First-principles data

Formula  System  Functional  Remark  Result
bare Co(0001)  Cl atom (in Cl4W; bonded to W, and to Co of the surface; one of 3 alike) of the adsorbed product of the step WCl5 → WCl4* + Cl*, coverage 1.19 per nm²  PBEsol ΔSCF on r²SCAN+rVV10 geometries  its lab check passed, but had no case like this; the program warned about the relaxation's electronic state; the product may have lower forms  Cl 2p3/2 core-level binding energy relative to E_F (calibrated against one experimental peak) 198.75 eV
hydroxylated monoclinic HfO2(-111), with 2.3 terminal OH, 2.3 bridging OH and 2.3 H2O per nm²  Cl atom (bonded to Hf; one of 2 alike) of intact adsorbed HfCl4, coverage 0.76 per nm²  PBEsol ΔSCF on r²SCAN+rVV10 geometries  its lab check passed, but had no case like this; a bond of the surface opens  E_B(Cl 2p3/2) (adsorbate-free surface E_vac = 0, calibrated to one experimental line) 203.23 eV
(101̄0)-oriented AlN whose outermost Al atoms each carry one NH₂ and whose outermost N atoms each carry one H  Cl atom (bonded to Zr; one of 4 alike) of intact adsorbed ZrCl4, at a coverage of 1.08/nm²  PBEsol ΔSCF on r²SCAN+rVV10 geometries  its lab check passed, but had no case like this  E_B(Cl 2p3/2) (adsorbate-free surface E_vac = 0, calibrated to one experimental line) 202.50 eV
pristine molybdenum (110) substrate  Cl atom (bonded to 3 Mo of the surface; one of 3 alike) of reacted SiMeCl3 (split into CH3Si (on Mo) and 3 × Cl (on Mo)), at a coverage of 0.89/nm²  RPBE ΔSCF on r²SCAN+rVV10 geometries  its lab check passed, but had no case like this; other products may be lower  Cl 2p3/2 core-level binding energy relative to E_F (calibrated against one experimental peak) 199.50 eV